{"compound": "Si₂As₂O", "space_group": "Cmc2₁, No. 36", "method": "TM", "remark": "doubtful: it includes the strain energy of another functional's geometry", "energy of formation [eV per atom]": -0.7}
{"compound": "Zn3SSe2", "space_group": "I-4m2", "method": "HSE06 hybrid DFT", "energy of formation [eV per atom]": -0.9}
{"compound": "Ag₂Au₂AsP₃O₈", "space_group": "Pm, No. 6", "method": "optB88-vdW", "remark": "doubtful: it includes the strain energy of another functional's geometry", "energy of formation [eV per atom]": -0.9}
{"compound": "Ba₂SrSn₂Sb₄", "space_group": "C2/m, No. 12", "method": "r2SCAN+rVV10", "energy of formation [eV per atom]": -0.8}
{"compound": "La₄PdPS₂", "space_group": "P2/m, No. 10", "method": "DFT (PBEsol)", "energy of formation [eV per atom]": -1.6}
{"compound": "Ir5RhCo10", "space_group": "C222", "method": "DFT (PBEsol)", "energy of formation [eV per atom]": 0.0}
{"compound": "Ti₅TaCo₆", "space_group": "Cmmm, No. 65", "method": "r2SCAN meta-GGA", "energy of formation [eV per atom]": -0.4}
{"compound": "InGa3Sb4Se4Te8", "space_group": "Pm", "method": "r2SCAN+D3(BJ)", "energy of formation [eV per atom]": -0.3}
{"compound": "ordered W₀.₅Mo₀.₅Se₀.₁₂₅S₀.₁₂₅Te₁.₇₅", "space_group": "P1, No. 1", "method": "rev-vdW-DF2", "energy of formation [eV per atom]": -0.2}
{"compound": "InSn₃Bi", "space_group": "P2₁/m, No. 11", "method": "MS-PBEl", "remark": "doubtful: it includes the strain energy of another functional's geometry", "energy of formation [eV per atom]": 0.0}
{"compound": "ordered Tl₂S₀.₅Se₀.₅", "space_group": "C2/m, No. 12", "method": "vdW-DF2", "remark": "doubtful: it includes the strain energy of another functional's geometry", "energy of formation [eV per atom]": -0.4}
{"compound": "MoReS₃Se", "space_group": "Cm, No. 8", "system": "ultrathin sheet, 1-layer slab", "method": "optPBE-vdW", "remark": "doubtful: it includes the strain energy of another functional's geometry", "energy of formation [eV per atom]": -0.5}
{"compound": "TiSnSe₄", "space_group": "C2/m, No. 12", "method": "vdW-DF-C09", "remark": "doubtful: it includes the strain energy of another functional's geometry", "energy of formation [eV per atom]": -0.7}
{"compound": "MoReSn₂S₈", "space_group": "P6̄m2, No. 187", "method": "HSE06+D3(BJ)", "energy of formation [eV per atom]": -0.4}
{"compound": "Sn₂ZnO₃", "space_group": "Pmn2₁, No. 31", "method": "MACE-MPA-0+D3(BJ) (machine-learned potential)", "energy of formation [eV per atom]": -1.3}
{"compound": "BaSr₂LaIn₄", "space_group": "I4/mmm, No. 139", "method": "DFT (PBEsol)", "energy of formation [eV per atom]": -0.5}